KTa3O8 in Pmmn by DFT (PBEsol) → conduction-band effective mass 1.04 m_e
KBiHf2O6 in Pmm2, +3% uniaxial strain along [100], other dimensions held by DFT (PBEsol) (remark: doubtful) → mh* (harmonic average over directions) 1.711 m_e, strain-induced change in total energy 9.204 meV atom⁻¹
MgGa3 in Pm-3m, in the unit cell of LuGa3 by DFT (r2SCAN) → theoretical bandgap 0.00 eV
ordered Mg2Hf0.5Ti0.5S4 in P2221 by MS2 → conduction-band effective mass 1.20 m_e
Co4NiAl5 in P4/m, -2.4% biaxial strain in the (001) plane by DFT (PBE) → net magnetization 0.10 μB per atom
HfZr2Ge2O10 in R-3m by MACE-MPA-0 (machine-learned potential) (remark: without LO-TO splitting) → highest Γ-point phonon frequency 595 cm⁻¹
MnRh3B2C2 in P-6m2 by DFT-LDA → unit-cell edge length a 3.166 angstrom, lattice parameter c 8.575 angstrom, D_calc 9.131 g/cm3, average nearest-neighbor distance ⟨dNN⟩ 1.964 angstrom, distance from carbon to the closest atom in its first coordination shell 1.537 angstrom, first-shell C bond distance (max.) 1.537 angstrom
TiSiO4 in Pmma by DFT (r2SCAN) → cell volume per atom 20.4 Å^3/atom